Simulation summary

SiO2/Si0.75Ge0.25(110) strained to Si, Si dangling bond (backed by three Si, a centre of the Pb family) with P in place of the Si near the interface, z = 1.0 Å into Si0.75Ge0.25, with z = 0 at interface 1 by DFT-HSE06 (remark: one site in one model; not checked against measurements) => passivation reaction energy (negative if exothermic) exchanging atoms with black P and Si (Fermi level at mid-gap of Si0.75Ge0.25) -1.56 eV